First-principles data

[Ga(C10H8N2)(H2O)4]³⁺ dissolved in water (octahedral, singlet, ligand bound by 2 ring N; ligand, in any protonation state: 2,2′-bipyridine) was studied in ωB97M-V/SMD//B3LYP-D4 with no outer waters, where its lowest Wiberg bond order from Ga to the ligand's ring N equals 0.44, its highest Wiberg bond order from Ga to the ligand's ring N equals 0.45, its smallest Wiberg bond order among the Ga–OH2 bonds equals 0.38 and its max. WBI(Ga–OH2) equals 0.40.